Calculated properties

| Formula | System | Theory | on-site IFC along the stiffest principal axis (rest of the lattice fixed) [eV/Å²] | Second-largest eigenvalue of the single-atom Hessian (all other atoms frozen) [eV/Å²] | Self-force constant along the softest principal axis with the rest of the lattice frozen [eV/Å²] |
|---|---|---|---|---|---|
| Ge-I | defect pair of a substitutional Sn dopant and F in an interstitial position, at the measured lattice, charge +1, C1 but nearly Cs symmetry, atom: the defect's F, with 1 Ge and 1 Sn as neighbours | r2SCAN | 17.4 | 3.57 | 0.72 |